Simulation summary

* GeBi2Te4 [R-3m], Hg substituting for Bi, 25% Hg: DFT-HSE06 calculated largest energy gap near the Fermi level 0.500 eV, calculated gap between the highest occupied and lowest unoccupied levels 0.000 eV; vs expt.: undoped GeBi2Te4 (trigonal, R-3m): band gap = 0.19 eV